We ran r2SCAN on Pb2Ge3O8 (C2/m) and found that its energy of formation is -1.7 eV/atom.
We ran MGGAC on K2In2S3Te (C2) (+2% (010) biaxial strain) and found that its computed smallest direct gap is 2.954 eV.
We ran rVV10 on Ge8H19AlCl2N2 (P21) and found that its shear modulus (Hill average) is 3.03 GPa, its Young's modulus (Hill average) is 8.11 GPa and its Poisson's ratio (Hill average) is 0.339.
We ran HSE06 on Cd2SnSe3S (Cm) (uniaxial strain ∥ [001]: +2.4%) and found that its mean electron mass is 0.20 m_e.
We ran HSE06 on Na2GaI3 (C2/m) (C2/m atomic arrangement) and found that its energy of formation is -1.1 eV/atom.
When Ag2FeCuP2O8 (P-4) is calculated with r2SCAN, the energy of formation is -1.6 eV/atom.
When USn3 (P4/mmm) is calculated with HSE06, the density of states within about 0.4 eV of the Fermi level is 0.438 states/eV per atom and the largest spin moment on one atom is 2.509 μB.
When La2Ir3CuZn4 (P-4m2) (in the unit cell of La2Ir3CuAl4) is calculated with PBEsol, the density of states within about 0.2 eV of the Fermi level is 0.404 states/eV per atom.